DFT-r2SCAN predicts that (111) cleavage through a layer of substitutional Pb on Cu sites in Cu (Fm$\bar{3}$m) (Pb coverage 4.52 atoms nm⁻² or 1 per 4 primitive 1×1 cells of the plane, no net cell charge, cut through a 2.06 Å interlayer gap, Pb embedded in the bulk before separation) (remark: estimated from the stress that remains) has a sheet-normal dilatation of 0.35 Å.
PBEsol ΔSCF on r²SCAN geometries gives the $\mathrm{C_{P}}$–$\mathrm{Sn_{In}}$ center in zinc-blende InP (charge 0, atom: In with 1 C at 2.27 Å and 3 P at 2.59 to 2.60 Å, 2.3 Å from the defect) (remark: such values missed their lab check, which had only other elements; one k-point can split like atoms by about 0.3 eV) a binding-energy shift of the In 3d photoemission peak from its position in the defect-free material of -0.12 eV.
rev-vdW-DF2 predicts that Ir(EtCp)(chd) adsorbed on Ir(211) precovered with 5.5 H per nm² (1.82 nm² cell, chd: 1,3-cyclohexadiene) (remark: this method missed its lab check on clean surfaces; an adsorbate's ring lies on the surface, and has nearly left its metal) has a surface binding energy of the adsorbate, E$_{b}$ (negative if bound) of -3.57 eV and an adsorption energy difference from the bare surface (positive if weaker) of 1.40 eV.
DFT-HSE06 predicts that F on O's site in rutile TiO2 (P42/mnm) (net spin 0 μB at charge +1 and 1 μB at charge 0) (remark: depends on the cell's size; such energies were too low in their lab check) has an optical ionization energy (vertical) for electron detrapping from charge 0 of 1.36 eV.
HSE06 on r²SCAN+rVV10 geometries predicts that a freestanding (001)-oriented tetragonal Hf$_{0.5}$Zr$_{0.5}$O$_{2}$ (P42/nmc) thin film with a thickness of 6 cation layers (Miller indices for a 3.6 × 3.6 × 5.2 Å cell, alternating Hf and Zr planes, relaxed in-plane lattice, areas of the as-cut cell, unpassivated) (remark: not checked against measurements; the film left that phase as it relaxed, and what it became depends on the search) has a slab energy in excess of the bulk crystal divided by the total area of both surfaces of 0.631 J m⁻² and an energy measured from that of the bulk P21/c monoclinic structure of 292.7 meV per cation.
HSE06 ΔSCF gives a Si atom (bonded to 4 C at 1.87 to 1.94 Å; 3.0 Å from the defect's centre; 3.4 Å into the 4H-SiC from the interface at the Si face (0001) of 4H-SiC) at interstitial H (charge +1; 4.6 Å into the 4H-SiC from the interface at the Si face (0001) of 4H-SiC) in a stack of Al$_{2}$O$_{3}$/4H-SiC(0001) interface (remark: atoms' shifts narrowly missed their lab check; one small model of the interface; the frozen core made Si's shifts 12% too large in test molecules) a Si 2p CLS vs. the mean BE inside defect-free 4H-SiC of 0.93 eV.
HSE06 (partly with r²SCAN force constants) + T-matrix and Boltzmann transport predicts that the $\mathrm{Ni_{i}}$ defect in corundum (Al$_{2}$O$_{3}$) (neutral defects, 1 × 10²⁰ cm⁻³, directionally averaged) (remark: the same calculation in r2SCAN missed its lab check) has a lattice thermal conductivity at 300 K with defect scattering from force-constant changes only (defect mass neglected) of 26.2 W/(m K).
DFT-r2SCAN gives Ag on Cd's site next to P on Te's site in zinc-blende CdTe (F-43m) (charge +2, Cs symmetry, local vibrational mode: the 4th highest of 4) (remark: the structure may be metastable in r2SCAN) a ν$_{harm}$ of 183 cm^-1.
DFT-HSE06 gives Ge on Si's site next to interstitial Na in alpha-quartz SiO2 (P3221) (net spin 0 μB at charge +1 and 1 μB at charge 0, in a metastable form at charge +1) (remark: one charge is never the lowest (negative U); one vibration describes it poorly; from an extrapolated curve; such values missed their lab check) a S$_{HR}$ in charge state 0, from the geometry of charge state +1 of 81.
one-shot HSE06 on r²SCAN+rVV10 orbitals and geometries gives a free-standing (001) film of 6 cation layers cut from polar orthorhombic (Pca21) ZrO2 (polar axis c, 1×2 cell, with 2 × (OH⁻ added on the positive face and H⁺ added on the negative face), doped with 1 Nb for Zr and 1 N for O per 53 Å² cell, dopants in the outermost cation layer at the polarization's negative face) (remark: not checked against measurements) an E$_{sol}$(Nb), monoclinic NbON consumed, monoclinic ZrO$_{2}$ released of -0.687 eV per Nb.
collision-limit rate theory on r²SCAN-D4//ωB97X-D3(BJ) predicts that the gas-phase formation of YCl$_{2}$I and AlClI$_{2}$ from YCl$_{3}$ and AlI$_{3}$ via ligand exchange (remark: not checked against measurements; no saddle was found, and the real rate may be far lower; the pair may be trapped as a complex) has a log10 of an upper limit on the rate constant (cm³ molecule⁻¹ s⁻¹) at 100 °C in the high-pressure limit of -9.7, a log10 of an upper limit on the rate constant (cm³ molecule⁻¹ s⁻¹) at 200 °C in the high-pressure limit of -9.7, a log10 of an upper limit on the rate constant (cm³ molecule⁻¹ s⁻¹) at 300 °C in the high-pressure limit of -9.7 and a log10 of an upper limit on the rate constant (cm³ molecule⁻¹ s⁻¹) at 400 °C in the high-pressure limit of -9.6.
HISS gives a regular Si-Si bond with added 2 H near the interface of SiO2 on relaxed Si0.25Ge0.75(001) (0.7 Å from interface 2 on the Si$_{0.25}$Ge$_{0.75}$ side) (remark: one site in one model; one charge is only metastable; the passivant doesn't stay bonded at the defect; the defect moves or rebonds away from this site; the same calculation in HSE06 missed its lab check) a thermodynamic charge transition level ε(+2/+1) referenced to the Si$_{0.25}$Ge$_{0.75}$ valence band maximum of -0.12 eV and a thermodynamic charge transition level ε(+1/0) referenced to the Si$_{0.25}$Ge$_{0.75}$ valence band maximum of -2.60 eV.
DFT-PBEsol predicts that the band of the Hf-O stretch of O bonded to Ga and Hf (mixed with the Ga-O stretch of O bonded to Ga and Hf; one mode per cell) at the reacting site after the step O-H* + HfCl4 → O-HfCl3* + HCl on amorphous InGaZnO4 with 6.9 OH per nm² (1.2 nm² cell) (remark: not checked against measurements; one small patch, and a learned potential made the glass; the product may have lower forms) has an infrared intensity per cell for polarization perpendicular to the surface of 39 km/mol.
DFT-r2SCAN gives Br migration by the interstitial mechanism in CuAu-I ordered InGaAs2 (P-4m2) (an ordered alloy, path: the lowest for long-range travel within one plane, charge +1) (remark: a rival form or path lies close; not checked against measurements) a migration barrier at a hydrostatic volumetric strain of -1.5% of 1.240 eV, a migration barrier at a hydrostatic volumetric strain of +1.5% of 1.186 eV, a migration barrier E$_{m}$ (ε$_{biaxial}$ = -2%, (001) plane) of 1.356 eV, a migration barrier E$_{m}$ (ε$_{biaxial}$ = +2%, (001) plane) of 1.073 eV, an E$_{m}$ under uniaxial stress along [100] (tetragonal axes) at -1% strain, most favourable orientation of 1.245 eV and an E$_{m}$ under uniaxial stress along [100] (tetragonal axes) at +1% strain, most favourable orientation of 1.180 eV.
LAK on r²SCAN geometries gives an In atom (bonded to 4 O; to 5 O without the defect; 2.39 Å from the defect) at an O vacancy (charge +2; the missing O was bonded to 3 In and 1 Zn; nearest metals Zn at 2.1 Å, In at 2.2 Å, In at 2.4 Å, In at 2.6 Å and In at 3.5 Å) in amorphous multicomponent oxide with In, Ga and Zn cations in a mole ratio of 2:1:3 (remark: such values missed their lab check, which had only other elements; a learned potential made the glass; includes a lasting rearrangement of the glass) a ¹¹⁵In quadrupolar coupling constant C_Q of 210 MHz.
HSE06 ΔSCF on r²SCAN+rVV10 geometries predicts that a surface O atom (bonded to H and Sn, and to Ga of the adsorbate; donating an H bond to O; 0.1 Å above the adsorbate-free surface's top heavy atom) beside the adsorbed product of the step O-H* + GaEt3 → O-GaEt2* + C2H6 on hydroxylated rutile SnO$_{2}$(110), 4.7 OH_t and 4.7 OH_b per nm² (adsorption density 0.78 nm⁻²) (remark: its lab check passed, but had no case like this; the product may have lower forms) has a binding energy E$_{b}$ of the oxygen 1s level with respect to the vacuum level of the surface without adsorbates (calibrated to one measured line) of 537.19 eV and an O 1s relative binding energy (substrate line set to zero) of 1.16 eV.